According to MACE-MPA-0 (machine-learned potential), LaAu2ZnPb (space group P4/nmm) (remark: without LO-TO splitting) has a highest-frequency Γ mode without LO–TO splitting of 212 cm⁻¹.